4H-SiC [P63mc], B on C's site next to Mg on Si's site, 4H polytype, charge 0, spin 1/2, on the hexagonal site of Si and the quasi-cubic site of C, about C1 symmetry, nucleus: Si with 4 C at 1.86 to 1.89 Å, 1.86 Å from the atom with the most spin, the higher in isotropic coupling's size of 2 such / hybrid DFT (HSE06) (remark: this charge is never the stable one; the isotropic part lacks core polarization) / ²⁹Si principal hyperfine coupling constant (smallest in magnitude) 25.5 MHz / ²⁹Si principal hyperfine coupling constant (intermediate in magnitude) 27.7 MHz / ²⁹Si A-tensor eigenvalue of greatest magnitude 29.3 MHz